[GGA-PBEsol] (11-20)-oriented Nb2CN surface (space group P6_3/mmc, #194), 7.8 Å thick: density of states N(E) averaged over approximately EF ± 0.2 eV = 0.561 states/eV per atom
[GGA-PBEsol] ZnAgHf (space group I4mm, #107): elastic modulus C13 = 113.8 GPa, elastic modulus C33 = 141.0 GPa, elastic modulus C44 = 76.99 GPa, Poisson's ratio (Hill) = 0.366